harmonic transition-state theory on rev-vdW-DF2 run on the reaction Ru(Me-amd)2(CO)2* + O* → Ru(Me-amd)(CO)2* + CH3NC(CH3)(O)NCH3* on Ru(0001), Me-amd: N,N'-dimethylacetamidinate (remark: this method missed its lab check on barriers; a ligand is bound by another atom than usual; the saddle is only one stage's, and another may be higher; the barrier may be far too high, as the path may not begin at the reactant's lowest pose; DFT didn't follow the whole path) finished: log10 of the reverse reaction rate per site in s⁻¹ at unit coverages and 300 °C = -2.2
harmonic transition-state theory on RPBE//rev-vdW-DF2 run on bond scission in adsorbed SiCl3N(CH3)2 yielding SiCl2N(CH3)2* + Cl* on the Ni/Si termination of NiSi(010) (Miller indices for b < a < c) finished: log10 of the reverse reaction rate per site in s⁻¹ at unit coverages and 300 °C = -2.6, log10 of the probability of reaction per surface impingement from the gas at 300 °C = -17.2
harmonic transition-state theory on RPBE//rev-vdW-DF2 run on N2H4(ads) → NH2NH(ads) + H(ads) on acetylacetonate-covered Ir(111) (3.1 ligands/nm²), 1.61 nm² cell, acac: acetylacetonate (remark: the layer rearranges into a lower form than its reference; the layer rearranges into a higher form than its reference, and a lower one may exist; the layer has a lower arrangement that the search missed; the barrier may be too high, as the path starts above the reactants' lowest state; the search may have missed a lower arrangement of the layer) finished: log10 of the reverse reaction rate per site in s⁻¹ at unit coverages and 300 °C = 4.9
harmonic transition-state theory on rev-vdW-DF2 run on surface reaction H2(a) → 2 H(a) on rhodium (111) precovered with 2.5 MeCp per square nanometre, slab cell with a surface area of 1.57 nm² (remark: this method missed its lab check on clean surfaces' barriers; no saddle, as the path falls straight to the products) finished: log10 of the reverse reaction rate per site in s⁻¹ at unit coverages and 300 °C = 6.9
harmonic transition-state theory on r2SCAN+rVV10//rev-vdW-DF2 run on reaction MoCp2Cl2* + AlH2* → MoCp2Cl* + AlH2Cl* on Mo(110) (remark: the same calculation in rev-vdW-DF2 missed its lab check on barriers; an adsorbate's ring lies on the surface, and has nearly left its metal; the path may rise further; the barrier may be far too high, as the path may not begin at the reactant's lowest pose; only an estimate, as no saddle converged) finished: log10 of the reverse reaction rate per site in s⁻¹ at unit coverages and 300 °C = -22.7